{"formula": "tetragonal NaMgP", "sg": "P4/nmm, #129", "case": "element: Na, at: M", "xc": "PBEsol, harmonic", "minimum PBEsol ω_opt at Γ (< 0 if imaginary) [1/cm]": 85, "highest Γ-point phonon frequency without LO-TO splitting (PBEsol) [1/cm]": 358, "lowest phonon frequency at cell-doubling q-points (PBEsol, negative if imaginary) [1/cm]": 47, "most negative phonon frequency (PBEsol, 0 if no imaginary modes) [1/cm]": 0, "upper edge of the PBEsol phonon spectrum [1/cm]": 378, "average phonon frequency (PBEsol) [1/cm]": 200}
{"formula": "MgVPt2", "sg": "P4/mmm", "xc": "r2SCAN, for the best-conducting or the mean polarisation", "lowest plasmon energy ħω_p (highest-conductivity or averaged polarization) [eV]": 10.82}
{"formula": "orthorhombic InSBr", "sg": "Pmmn, #59", "xc": "r2SCAN+rVV10", "calculated Kane energy parameter of the lowest vertical band-to-band transition [eV]": 0.00}
{"formula": "trigonal Pb2MgF6", "sg": "P-3m1, #164", "xc": "r2SCAN+rVV10", "mean atomic volume [Å3/atom]": 13}
{"formula": "CoAlSi", "sg": "P4/nmm", "xc": "r2SCAN", "density [g/cm^3]": 4.63, "atomization energy per atom [eV per atom]": 4.64, "total DOS at the Fermi energy [per eV per atom]": 0.575}
{"formula": "trigonal NaLiSO4", "sg": "P31c, #159", "xc": "r2SCAN", "E_f [eV per atom]": -2.0}
{"formula": "hexagonal Cs3KHBr5", "sg": "P6_3/m, #176", "xc": "r2SCAN+rVV10", "calculated direct gap Eg^dir [eV]": 5.12}
{"formula": "KBeVO4", "sg": "I-4", "xc": "r2SCAN, static, by perturbation theory", "powder average of the second-order non-linear coefficient d at zero frequency [pm/V]": 3.70, "maximum static SHG coefficient for parallel polarizations [pm/V]": 5.06}
{"formula": "hexagonal BaNbS3", "sg": "P6_3/mmc, #194", "xc": "r2SCAN+rVV10", "spectral width of the transparent region above the lowest plasmon frequency [eV]": 0.53, "photon-energy span of the hyperbolic band [eV]": 0.37, "C*": 8, "L*": 64, "CIELAB red–green component": -3, "color coordinate b*": 7}
{"formula": "Y7Ru2Rh4Cl2", "sg": "I4/mmm", "xc": "r2SCAN+rVV10", "density [g/cm^3]": 7.13, "energy above the convex hull of competing phases [meV atom⁻¹]": 61, "atomization energy per atom [eV per atom]": 5.64, "total DOS at the Fermi energy [per eV per atom]": 0.32}
{"formula": "rhombohedral Cs2NaAl3F12", "sg": "R-3m, #166", "xc": "r2SCAN+rVV10", "calculated direct gap Eg^dir [eV]": 8.20}
{"formula": "rhombohedral Pb3V2O8", "sg": "R-3m, #166", "xc": "r2SCAN+rVV10", "calculated direct gap Eg^dir [eV]": 3.44}
{"formula": "monoclinic LiPb2Br5", "sg": "C2/c, #15", "xc": "G0W0@r2SCAN", "calculated Eg,dir − Eg (G0W0, no excitonic effects) [eV]": 0.14}
{"formula": "rhombohedral NaBe2(BO3)F2", "sg": "R-3c, #167", "xc": "r2SCAN", "ε∞": 2.27}
{"formula": "cubic MnFeAs", "sg": "F-43m, #216", "xc": "PBE", "net magnetization [μ_B/atom]": 0.7}
{"formula": "rhombohedral LiScSe2", "sg": "R-3m, #166", "xc": "r2SCAN+rVV10", "low-frequency dielectric constant": 20}
{"formula": "hexagonal TiMo2AlC2", "sg": "P6_3/mmc, #194", "xc": "anisotropic Eliashberg theory in PBEsol", "superconducting transition temperature from anisotropic Eliashberg theory [K]": 1.5}
{"formula": "hexagonal HgAs2O6", "sg": "P6_3/mcm, #193", "xc": "an optimally tuned hybrid with spin-orbit coupling", "calculated Eg [eV]": 3.3}
{"formula": "Bi3TeI7", "sg": "P3m1", "xc": "HSE06+D3", "net magnetization [μ_B/atom]": 0.0}
{"formula": "cubic PuPt4Ge12", "sg": "Im-3, #204", "xc": "r2SCAN", "net magnetization [μ_B/atom]": 0.0}
{"formula": "orthorhombic BaSi5", "sg": "Imma, #74", "xc": "r2SCAN+rVV10", "density [g/cm^3]": 3.72, "energy above the convex hull of competing phases [meV atom⁻¹]": 116, "atomization energy per atom [eV per atom]": 4.50, "total DOS at the Fermi energy [per eV per atom]": 0.25}
{"formula": "rhombohedral NiCrF6", "sg": "R-3, #148", "xc": "r2SCAN+U", "density [g/cm^3]": 3.99, "energy above the convex hull of competing phases [meV atom⁻¹]": -33}
{"formula": "tetragonal CaLu2Se4", "sg": "I4_1/amd, #141", "xc": "r2SCAN+rVV10", "density [g/cm^3]": 6.36, "energy above the convex hull of competing phases [meV atom⁻¹]": 63, "atomization energy per atom [eV per atom]": 5.27, "observed": "CaLu2Se4 (rhombohedral): density 6.1 g/cm³ (X-ray)"}
{"formula": "LaAu2Si2", "sg": "I4/mmm", "xc": "PBEsol", "phonon-limited electrical resistivity at 300 K in the lowest-resistivity direction [uOhm cm]": 13.88, "electrical resistivity anisotropy ratio (max/min)": 1.22, "phonon-limited electrical resistivity at 77 K from the Ziman formula [uOhm cm]": 2.88, "temperature coefficient of the phonon-limited resistivity at 300 K [% per K]": 0.36, "Drude scattering time τ at 300 K [fs]": 13.4, "plasma frequency (PBEsol) [eV]": 4.81}
{"formula": "K2TiO3", "sg": "Cmcm", "xc": "r2SCAN, of the electrons alone", "n": 1.773, "double refraction": 0.188}
{"formula": "orthorhombic Sr2TlN", "sg": "Cmcm, #63", "xc": "r2SCAN", "photon-energy span of the hyperbolic band [eV]": 1.57, "C*": 8, "L*": 66, "CIELAB red–green component": 7, "color coordinate b*": -4, "smallest principal plasma frequency ħω_p [eV]": 0.81}
{"formula": "cubic Rh2As", "sg": "Fm-3m, #225", "xc": "r2SCAN", "photon-energy span of the hyperbolic band [eV]": 0.00, "C*": 12, "L*": 76, "CIELAB red–green component": -8, "color coordinate b*": 9, "smallest principal plasma frequency ħω_p [eV]": 6.31}
{"formula": "Tl2CuScBr6", "sg": "Fm-3m", "xc": "r2SCAN", "minimum directional electron effective mass [m_e]": 2.833, "heaviest principal electron mass [m_e]": 2.833, "m*_DOS,e [m_e]": 6.961, "CB to CB+1 separation ΔE at the CBM k-point [eV]": 0.19, "effective hole mass mh* along the direction of smallest mass [m_e]": 1.627, "effective hole mass mh* along the direction of largest mass [m_e]": 1.627}
{"formula": "rhombohedral Na3ScCl6", "sg": "R-3, #148", "xc": "r2SCAN", "net magnetization [μ_B/atom]": 0.0}
{"formula": "monoclinic TlCu3Se2", "sg": "C2/m, #12", "xc": "r2SCAN", "density [g/cm^3]": 7.78, "energy above the convex hull of competing phases [meV atom⁻¹]": 20, "atomization energy per atom [eV per atom]": 3.38}
{"formula": "rhombohedral Cd2PtTe2Br4", "sg": "R-3m, #166", "xc": "vdW-DF3-opt2", "E_f [eV per atom]": -0.7}
{"formula": "rhombohedral LuNbC2", "sg": "R-3m, #166", "xc": "PBEsol, at 300 K with vibrations", "atomic volume at 300 K with phonon contributions (PBEsol) [Å3/atom]": 12.31}